First-principles data

K2MgPuS4 (space group P2/m, monoclinic) by r²SCAN → mean Bader charge (K) 0.80 e, mean Bader charge (Mg) 1.71 e, mean Bader charge (Pu) 1.98 e, mean Bader charge (S) -1.33 e
La2Pt3Au4 (space group Fmmm) by r²SCAN → mean Bader charge (La) 1.70 e, mean Bader charge (Pt) -0.52 e, mean Bader charge (Au) -0.46 e
NaAc(SO4)2 (space group P-1, triclinic) by r²SCAN → mean Bader charge (Na) 0.92 e, mean Bader charge (Ac) 2.46 e, mean Bader charge (S) 4.08 e, mean Bader charge (O) -1.44 e
CsK3ZnBi2 (space group P63/mmc, hexagonal) by r²SCAN+rVV10 → mean Bader charge (Cs) 0.67 e, mean Bader charge (K) 0.74 e, mean Bader charge (Zn) -0.09 e, mean Bader charge (Bi) -1.40 e
Li2MnSiS4 (space group Pna21, orthorhombic) by r²SCAN → mean Bader charge (Li) 0.89 e, mean Bader charge (Mn) 1.24 e, mean Bader charge (Si) 2.71 e, mean Bader charge (S) -1.43 e
C16H16O5S (space group P-1) by r²SCAN+rVV10 → mean Bader charge (C) 0.12 e, mean Bader charge (H) 0.07 e, mean Bader charge (O) -1.27 e, mean Bader charge (S) 3.26 e
CsGaSnS4 (space group P21/m) by r²SCAN+rVV10 → mean Bader charge (Cs) 0.85 e, mean Bader charge (Ga) 1.30 e, mean Bader charge (Sn) 1.60 e, mean Bader charge (S) -0.94 e
C30H28N2O4S4 (space group P-1) by r²SCAN+rVV10 → mean Bader charge (C) 0.17 e, mean Bader charge (H) 0.04 e, mean Bader charge (O) -1.21 e, mean Bader charge (N) -1.26 e, mean Bader charge (S) 0.29 e
Cs2MgZnP2 (space group Ibam) by r²SCAN+rVV10 → mean Bader charge (Cs) 0.68 e, mean Bader charge (Mg) 1.61 e, mean Bader charge (Zn) 0.57 e, mean Bader charge (P) -1.77 e
MoInSn (space group Fddd, orthorhombic) by r²SCAN → mean Bader charge (Mo) 0.03 e, mean Bader charge (In) 0.09 e, mean Bader charge (Sn) -0.12 e
Zr4NiP (space group P4/mcc, tetragonal) by r²SCAN → mean Bader charge (Zr) 0.80 e, mean Bader charge (Ni) -1.59 e, mean Bader charge (P) -1.60 e
TiVGeC (space group P63mc, hexagonal) by r²SCAN → mean Bader charge (Ti) 1.51 e, mean Bader charge (V) 1.29 e, mean Bader charge (Ge) -0.90 e, mean Bader charge (C) -1.90 e
Ca2Ni3 (space group Cmce) by r²SCAN → mean Bader charge (Ca) 1.28 e, mean Bader charge (Ni) -0.85 e
Na3CeF7 (space group Cm) by r²SCAN → mean Bader charge (Na) 0.91 e, mean Bader charge (Ce) 2.64 e, mean Bader charge (F) -0.77 e
Sr4N2BrCl (space group R-3m, rhombohedral) by r²SCAN → mean Bader charge (Sr) 1.44 e, mean Bader charge (N) -2.02 e, mean Bader charge (Br) -0.85 e, mean Bader charge (Cl) -0.87 e
NiMnTeO6 (space group P42nm, tetragonal) by r²SCAN+U → mean Bader charge (Ni) 1.42 e, mean Bader charge (Mn) 2.06 e, mean Bader charge (Te) 3.44 e, mean Bader charge (O) -1.15 e
MoPd3Pt12 (space group P4/mmm, tetragonal) by r²SCAN → mean Bader charge (Mo) 1.32 e, mean Bader charge (Pd) 0.16 e, mean Bader charge (Pt) -0.15 e
Mg2PtBi (space group P4/mmm) by r²SCAN → mean Bader charge (Mg) 1.58 e, mean Bader charge (Pt) -2.32 e, mean Bader charge (Bi) -0.84 e
Cs2AgAsI6 (space group Fm-3m, cubic) by r²SCAN+rVV10 → mean Bader charge (Cs) 0.84 e, mean Bader charge (Ag) 0.40 e, mean Bader charge (As) 0.60 e, mean Bader charge (I) -0.45 e
Ca8Pd2In (space group C2/m, monoclinic) by r²SCAN → mean Bader charge (Ca) 1.16 e, mean Bader charge (Pd) -3.17 e, mean Bader charge (In) -2.93 e
VAlB (space group Cmcm, orthorhombic) by r²SCAN → mean Bader charge (V) 0.84 e, mean Bader charge (Al) 0.52 e, mean Bader charge (B) -1.36 e
SiP2S6 (space group R3) by r²SCAN+rVV10 → mean Bader charge (Si) 2.32 e, mean Bader charge (P) 1.15 e, mean Bader charge (S) -0.77 e
Nb2O3F3 (space group R-3m) by r²SCAN → mean Bader charge (Nb) 2.80 e, mean Bader charge (O) -1.11 e, mean Bader charge (F) -0.76 e
Sc2AgS (space group Cmcm, orthorhombic) by r²SCAN → mean Bader charge (Sc) 1.59 e, mean Bader charge (Ag) -1.53 e, mean Bader charge (S) -1.64 e